DFT results

Formula, System, Theory, Remark, Shortest bond length Si-Br [Å], Longest bond length Si-Br [Å], Bond length Si-Si (to the surface) [Å], Height above the adsorbate-free surface's top heavy atom [Å]
clean Si(100)-p(2×2) surface with asymmetric dimers, "Si atom (in Br3Si; bonded to 3 Br, and to Si of the surface) of reacted SiBr4 (split into Br3Si (on Si) and Br (on Si)), adsorbed at an areal density of 0.85/nm²", r2SCAN+rVV10, other products may be lower, 2.21, 2.24, 2.32, 1.8